DD-PBE0 on HSE06 geometries predicts that F incorporated on the O sublattice next to Y incorporated on the Zr sublattice (F_O–Y_Zr) in monoclinic ZrO2 (P2_1/c) (charge -1, spin 1/2, on the O site with 3 Zr at a mean 2.09 Å, about C1 symmetry, nucleus: Zr with 7 O at 2.08 to 2.26 Å, 3.24 Å from the atom with the most spin) has a net spin on the atom (in its Voronoi cell) of 0.166 electrons.

r2SCAN+rVV10 predicts that ZrO2 (polar orthorhombic, No. 29) doped with Sc on 3.12% of cation sites and Cl on 1.56% of anion sites (zero external stress, single Zr31ScO63Cl SQS cell, lowest-lying free (unconstrained) switching path found, 32-f.u. cell) (remark: the saddle is unconfirmed) has a volume per cation site (at the transition state) of 34.36 Å³ and a computed band gap (at the transition state) of 4.43 eV.

HSE06 predicts that O-site N near the a-HfO2/a-InGaZn4O7 interface (at a depth of 0.2 Å in amorphous InGaZn4O7 from interface 2, with 2 Hf and 1 Zn nearest neighbors) (remark: one site in one model) has a net spin moment (charge state -1) of 0.00 μB, a length of the N atom's shortest bond, to Zn (charge state -1) of 1.956 Å and an intrinsic atomic orbital (IAO) charge of the N atom (charge state -1) of -1.18 e.

r2SCAN on HSE06 geometries gives Rh incorporated on the Si sublattice (Rh_Si) in 4H-SiC (P6_3mc) (4H polytype, charge 0, spin 1/2, on the hexagonal site of Si, about Cs symmetry, nucleus: C with 3 Si at 1.84 to 1.85 Å and 1 Rh at 2.06 Å, 2.06 Å from the atom with the most spin) (remark: in a test radical the isotropic part was over 25% off the all-electron value) an isotropic ¹³C hyperfine coupling a of 54.5 MHz and an axial ¹³C hyperfine coupling b (A∥ = a + 2b) of 18.0 MHz.

transition-state theory on r2SCAN+rVV10 with PBEsol's prefactor predicts that a lone Au adatom at a square-microfaceted A step on Hf(0001) (remark: this method missed its lab check on barriers; the slab's magnetism may be an artefact) has a rate per path of hopping along the step's foot (25 °C) of 11000 s⁻¹, a rate per path of hopping along the step's foot (100 °C) of 510000 s⁻¹, a rate per path of hopping along the step's foot (250 °C) of 3.9e+07 s⁻¹ and a rate per path of hopping along the step's foot (400 °C) of 4.3e+08 s⁻¹.

optB88-vdW//rev-vdW-DF2 gives the reaction Rh(EtCp)(chd)* → Rh(chd)* + (EtCp)* on Rh(111) precovered with 10.2 H per nm² (1.57 nm² cell, chd: 1,3-cyclohexadiene) (remark: the same calculation in rev-vdW-DF2 missed its lab check on clean surfaces' barriers; DFT didn't follow the whole path; the saddle is mainly another motion than the bond's breaking) an activation barrier from the adsorbed reactant of 0.59 eV.

one-shot HSE06 on r2SCAN+rVV10 orbitals and geometries predicts that a free-standing (01-12) film of 8 cation layers cut from α (corundum, R-3c) Al2O3 (indexed on a 4.8 × 4.8 × 13.0 Å cell, with 1 × (O replaced by 2 Cl) on each face per 24 Å² cell) (remark: not checked against measurements; the k-mesh can miss a band edge) has an electron affinity (from the bulk band edge, mean of both faces) of 1.79 eV.

r²SCAN predicts that C incorporated on the N sublattice next to Mg incorporated on the Si sublattice (C_N–Mg_Si) in β-Si3N4 (charge-state-specific ground-state geometry) (remark: the pair may not be bound; not checked against measurements) has a relaxation volume (charge -2, Fermi level at the valence band top) of 13.6 Å³ and a relaxation volume (charge -2, Fermi level at the conduction band bottom) of 8.9 Å³.

HSE06 predicts that Sc incorporated on the Hf sublattice next to Ti incorporated on the Hf sublattice (Sc_Hf–Ti_Hf) in ferroelectric orthorhombic HfO2 (charge 0, spin 1/2, about C1 symmetry, nucleus: O with 3 Hf at 2.13 to 2.21 Å and 1 Ti at 2.28 Å, 2.61 Å from the atom with the most spin) (remark: a lower, rearranged state exists; the electron may be partly the host's own) has an isotropic ¹⁷O hyperfine coupling a of -9.60 MHz, an axial ¹⁷O hyperfine coupling b (A∥ = a + 2b) of -6.76 MHz, a quadrupole coupling eQVzz/h of ¹⁷O of -2.42 MHz, a field-gradient asymmetry η of 0.37, a net spin on the atom (in its Voronoi cell) of 0.037 electrons and a net s spin on the atom (in its PAW sphere) of 0.001 electrons.

r2SCAN+rVV10 gives layered hexagonal GaN co-doped with 37.5 cat% Zn and 12.5 cat% Mo, held flat (0 GPa, Ga24Zn18Mo6N48 quasirandom supercell, single configuration) (remark: not checked against measurements; a structure wasn't relaxed in its final electronic state; a structure has almost no gap, so the k-mesh may be too coarse; an electronic state is unsure) an energy relative to the wurtzite phase of 215.8 meV per formula unit.

PBEsol ΔSCF on r2SCAN geometries predicts that Ga on Hf's site next to a vacancy of O in HfZrO4 (Pc) (polar orthorhombic phase, Hf and Zr in alternate (001) planes, charge -3, on the O site with 2 Hf at 2.04 to 2.14 Å and 1 Zr at 2.17 Å, atom: O with 1 Ga at 2.05 Å and 2 Zr at 2.05 to 2.06 Å, 2.1 Å from the defect) (remark: such values missed their lab check) has a core-level O 1s binding-energy shift (relative to the same site in the perfect crystal) of -0.68 eV and a core-level O 1s binding-energy shift (relative to the mean over O's sites in the perfect crystal) of -0.90 eV.

binary-encounter-Bethe (BEB) theory on G0W0 levels//ωB97X-D3(BJ) predicts that gaseous InMe3 (name: trimethylindium (TMIn)) (remark: not checked against measurements) has a total electron-impact ionization cross section at 70 eV of 14.7 Å², a total electron-impact ionization cross section at 100 eV of 14.3 Å², a total electron-impact ionization cross section at 200 eV of 11.4 Å², a total electron-impact ionization cross section at 500 eV of 6.76 Å² and a total electron-impact ionization cross section at 1000 eV of 4.14 Å².

B2GP-PLYP-D3(BJ)//ωB97X-D3(BJ) predicts that the gas-phase dissociation MnCp(CO)(N2) → MnCp(CO) + N2 (remark: not checked against measurements; a ground state's spin is unsure; spin-contaminated) has a bond dissociation energy at 0 K of 0.45 eV.

DD-r2SCAN gives Ta incorporated on the Ga sublattice (Ta_Ga) in GaP (spin state with total moment 1 μB for defect charge +1 and 2 μB for defect charge 0) (remark: such values missed their lab check) a vertical emission energy if radiative (electron capture at charge +1) of 1.47 eV, a vertical photoionization energy (electron release from charge 0) of 1.69 eV, a vertical emission energy if radiative (hole capture at charge 0) of 0.66 eV and a vertical photoionization energy (hole release from charge +1) of 0.89 eV.

r²SCAN gives B incorporated on the Ga sublattice next to Li incorporated on the Ga sublattice (B_Ga–Li_Ga) in GaN (total spin moment of 1 μB in the +1 charge state and 0 μB in the 0 charge state, with a metastable structure in the +1 charge state) (remark: the same atoms are lower as another defect; the spin is unsure; one charge would lose its carrier to a band; such values missed their lab check) an effective phonon energy (charge +1, along the +1/0 configuration coordinate) of 29 meV, a relaxation energy (charge 0, from the geometry of charge +1) of 0.27 eV, a Huang Rhys factor (charge 0, from the geometry of charge +1) of 4.7, an effective phonon energy (charge 0, along the +1/0 configuration coordinate) of 42 meV and an emission width at 0 K (electron capture at charge +1) of 0.34 eV.

RPBE on r2SCAN+rVV10 geometries gives a polar Pca2_1 Hf0.5Zr0.5O2(001) slab between the (110) faces of two tungsten electrodes shorted together (8 cation planes thick, ordered alloy, bcc W strained to fit the film, abrupt single-domain model, polarization counted from cubic fluorite, with W in place of all the outermost cations and 1 O added for each outermost cation at its top interface) (remark: not checked against measurements; such voltages were far off in lab checks, mostly with the wrong sign) a built-in voltage (top electron barrier minus bottom, at zero displacement field) of 0.21 V.